First-principles data

amorphous InGaZnO_x (In/Ga/Zn molar ratio 1/3/6), O atom (neighbours Ga at 1.82 Å (which has 3 O), Zn at 1.89 Å (4 O), Zn at 1.91 Å (4 O); 2.72 Å from the defect) at an O vacancy (charge +1; the missing O was bonded to 1 Ga and 3 Zn; nearest metals Ga at 1.8 Å, Zn at 1.9 Å, Zn at 2.3 Å, Zn at 2.7 Å and Zn at 3.0 Å) by r²SCAN (remark: a learned potential made the glass; this form is never the stable one in HSE06) -> spin-up minus spin-down s-electron count in the atomic PAW sphere 0.005 electrons, p-electron spin moment of the atom within its PAW sphere 0.065 electrons
the reaction MoH2Cp2* → MoHCp2* + H* on Si-terminated hexagonal MoSi2(10-11) by optB88-vdW//rev-vdW-DF2 (remark: this method puts whole depositions too far uphill; the surface itself rearranges) -> energy of reaction with all species adsorbed separately -0.89 eV
lone tantalum atom on a free-standing one-layer 1H-MoTe2 membrane with one missing Te atom in the top face, at the transition state for passing through by r²SCAN+rVV10 -> sheet deformation energy 2.74 eV
RhAl thermal ALD on Al/Rh-terminated RhAl(110) using sequential RhH(PF3)4, Al(N(CH3)2)3 and H2 pulses, doses: 10 Pa for 2 s then 100 Pa for 10 s then 100 Pa for 10 s, with 5 s purges by a mean-field microkinetic model on optB88-vdW//rev-vdW-DF2 (worse than guessing on published processes) (remark: this model missed its lab check; growth from the precursor alone may be false; saturation is unsure, as dense layers rebuild the surface; no growth of RhAl, with solid AlN favoured; that may be false, as this functional puts deposition too far uphill; not yet steady) -> net per-cycle Al growth at 100 °C 0.0062 atoms/nm², net per-cycle Rh growth at 100 °C 0.0062 atoms/nm², net per-cycle Al growth at 200 °C 0.21 atoms/nm², net per-cycle Rh growth at 200 °C 0.00 atoms/nm²
TS of the silylation SiH2Cl2(g) + Si2H6(g) → SiH3SiHCl2(g) + SiH4(g), singlet path by ωB97X-D3(BJ) -> unsigned imaginary frequency ν_i 287 cm⁻¹, internuclear distance R(Si–Si) of the extra bond between the two reacting species 2.48 Å, Mayer bond order for the extra Si-Si bond linking the two reactants 0.51, net Hirshfeld charge on the first reactant moiety -0.13 e
diamond (C), substitutional magnesium impurity complexed with a substitutional boron impurity, in its lowest form at each charge by r²SCAN -> lowest principal value of the elastic dipole tensor for q = -1, E_F = E_VBM (positive = expansive) 23.2 eV, P_2 (principal elastic dipole components ordered P_1 ≤ P_2 ≤ P_3, positive = expansive), q = -1, E_F = E_VBM 36.7 eV, maximum eigenvalue of the elastic dipole tensor P_ij for q = -1 and E_F = E_VBM (positive = expansive) 36.7 eV
the gas-phase dissociative electron attachment e⁻ + MoO2Cl(NEt2) → MoO2(NEt2)⁻ + Cl by B2GP-PLYP-D3(BJ)//ωB97X-D3(BJ) (remark: not checked against measurements) -> 0 K thermochemical limit for the reaction 3.09 eV
AlCl3 on alpha-Al2O3(0001) bearing 5.1 singly coordinated OH and 5.1 bridging OH per nm², coverage 0.73 per nm², intact by r²SCAN+rVV10 (remark: not checked against measurements; counts from the monomer, though the vapour can be largely dimers; a bond of the surface opens) -> adsorption energy, defined as E(adsorbate/surface) − E(surface) − E(free adsorbate) -2.65 eV
clean Ru(0001), reaction [C2H3O2]* + Ti(NMe2)4 → NMe2* + [C2H3O2]Ti(NMe2)3* (Ti(NMe2)4 = tetrakis(dimethylamido)titanium) at a full inhibitor layer of acetic acid (bound by AcOH → C2H3O2* + ½ H2; 7.6 per nm²), 1.57 nm² cell by r²SCAN+rVV10 (remark: not checked against measurements; a surface atom is drawn up, over an unknown barrier; from a constrained structure, not a true saddle) -> ΔE_TS (vs. separated reactants) 5.61 eV, activation barrier from the adsorbed state 6.16 eV
the gas-phase reaction GeH3(NHMe) → GeH2 + MeNH2 by ωB97M-V//PBE0-D3(BJ) (remark: not checked against measurements) -> heat of reaction at 298 K (ΔH, negative if exothermic) 140.4 kJ mol⁻¹, ΔG_r at 298 K and 1 bar 97 kJ mol⁻¹, ΔG_r at 500 K and 1 bar 67 kJ mol⁻¹, ΔG_r at 700 K and 1 bar 39 kJ mol⁻¹
the gas-phase insertion SiH3N(CH3)2 + SiCl2 → CH3N(CH3)SiH2SiHCl2 by ωB97X-D3(BJ) -> entropy change of the reaction at 298 K and 1 bar -172.3 J/(mol K), zero-point energy correction to the reaction enthalpy 7.3 kJ mol⁻¹
gaseous WCl5(NH2), name: amidopentachlorotungsten by ωB97M-V//ωB97X-D3(BJ) (remark: not checked against measurements) -> vertical IP 10.49 eV, AIE 9.47 eV
gas-phase reaction Si(CH3)2(N(CH3)2)2 + SiH(OSiH3)3 → SiH(CH3)2(N(CH3)2) + Si(OSiH3)3(N(CH3)2), second reactant: a molecular model of a hydride; surface modeled: silica by r²SCAN-D4//ωB97X-D3(BJ) (remark: not checked against measurements) -> heat of reaction ΔH at 298 K -8.9 kJ mol⁻¹
the aqueous cleavage of the Si-Ge bond of Si(GeH3)F2-GeH3 (a cluster model of SiGe) by water, 3 further explicit waters, in pure water, associative path by ωB97M-V/C-PCM//B3LYP-D4 (remark: this method missed its lab check; the change with temperature is unreliable; ωB97M-V's barriers for Ge and SiGe are far above those from measured etch rates) -> common logarithm of the transition-state theory (TST) rate per bond per second in pure water at 80 °C 0.0, common logarithm of the transition-state theory (TST) rate per bond per second in pure water at 160 °C 0.9
N-doped amorphous Ga-Zn-O (one N_O, Ga:Zn = 5:1), at an O site originally bonded to Ga at 1.82 Å, Ga at 1.84 Å, Ga at 1.95 Å by HSE (remark: a learned potential made the glass; not checked against measurements, and a related check on crystals missed; the RPA puts such levels lower in energy; one site in one model; may include the glass's own relaxation; includes a lasting rearrangement of the glass) -> charge-state transition level (1+/1-) under the CBM 0.78 eV
a free-standing (100) film of 6 cation layers cut from polar orthorhombic (Pca21) Hf0.5Zr0.5O2, polar axis c, Hf and Zr in alternate planes, with 1 HCl taken up on each face per 26 Å² cell by r²SCAN on r²SCAN+rVV10 geometries (remark: not checked against measurements; sensitive to the arrangement of H) -> E_vac(P+ face) − E_vac(P− face) -0.22 eV
Ru in place of one Co atom 2.1 Å below the Al/Co-terminated CoAl(110) surface by BEEF-vdW on rescaled rev-vdW-DF2 geometries (remark: the same calculation in rev-vdW-DF2 missed its lab check on pure metals) -> substitution energy ΔE_sub (Ru source: solid Ru, Co sink: bulk ferromagnetic Co) -0.04 eV, E_seg (vs. equivalent site 4.1 Å deep, negative when this site is preferred) 0.12 eV
transition state 1 in the aqueous-phase Si–N scission of the SiCN model cluster Si(NH2)3-NHSi(CH3)3 by H3PO4, 3 further explicit waters, etchant at 1 mol/L, associative path; at this point: Si-O forms by ωB97M-V/SMD//B3LYP-D4 -> Wiberg bond order (WBO) of the silicon–nitrogen bond to the leaving group 0.77, intrinsic atomic orbital (IAO) charge on the Si center 1.72 e, intrinsic atomic orbital (IAO) charge of the departing nitrogen -1.15 e, bond order (Wiberg) of the nascent Si–O bond 0.18
amorphous HfO2 with 6.7 OH per nm², reaction O-H* + HfCl4 → O-HfCl3* + HCl at a full inhibitor layer of bis(dimethylamino)dimethylsilane (bound by SiMe2(NMe2)2 + H* → SiC4H12N* + C2H7N; 1.7 per nm²), 1.19 nm² cell, gas at 10 Pa by transition-state theory on rev-vdW-DF2//r²SCAN+rVV10 (remark: not checked against measurements; one patch of a glass that a learned potential made; other bonds change too; with estimated vibrations) -> lg(k_rev/s⁻¹), T = 250 °C -3.8, Arrhenius activation energy for desorption of the gaseous product at 250 °C 0.29 eV, log10 k in s⁻¹ for the product desorption step at 250 °C 11.4
gas-phase dissociative electron attachment e⁻ + Ti(MeCp)Br3 → TiBr3⁻ + MeCp by PBE0-D3(BJ)//ωB97X-D3(BJ) (remark: not checked against measurements) -> 0 K thermochemical limit for the reaction 0.91 eV
a-In-Ga-Zn-O (In:Ga:Zn = 1:3:2) containing an O_i defect, at a site where it rests at charge 0 as a peroxide ion, with O bonded to Ga at 1.87 Å, Zn at 2.05 Å, and O bonded to Zn at 2.07 Å, In at 2.14 Å, Fermi level at the conduction band minimum, against ½O2 by HSE06 (relaxed in HSE06) (remark: a learned potential made the glass; not checked against measurements, and a related check on crystals missed; one site in one model; a lower form of another sort isn't counted) -> formation energy at charge -1 0.40 eV
amorphous In-Ga oxide (In:Ga = 3:1), O atom (bonded to 3 In and 1 Ga; 2.77 Å from the defect) at an O vacancy holding one H (charge -1; as H on metal; the missing O was bonded to 1 In and 2 Ga; nearest metals Ga at 1.7 Å, Ga at 1.9 Å, In at 2.0 Å, In at 3.2 Å and Ga at 3.2 Å) by r²SCAN (remark: such values missed their lab check; a learned potential made the glass; it may ionize in a larger cell; metals trap two of the electrons, and in HSE06 such forms are almost never as stable as charge +1) -> ¹⁷O quadrupole coupling constant (C_Q) -2.78 MHz, electric-field-gradient (EFG) asymmetry η 0.49
the reaction CF* → C* + F* on Co(0001) by optB88-vdW//rev-vdW-DF2 (remark: the same calculation in rev-vdW-DF2 missed its lab check) -> E_a from the adsorbed reactant 1.19 eV
C at the coincidence-lattice interface between Ir(111) and Si-terminated 3C-SiC(111), one solute atom per 0.77 nm², matched at 4:3 surface cells, rotated by 30°, SiC strained by 1.9% and 1.9% by GGA-PBEsol (remark: the same calculation in r2SCAN missed its lab check; an idealized interface, with no sites tried inside the SiC; the conductor would break within itself first) -> change in ideal work of separation per segregant atom, Rice-Wang thermodynamic model, segregant on the Ir fracture surface (negative if embrittling) -1.61 eV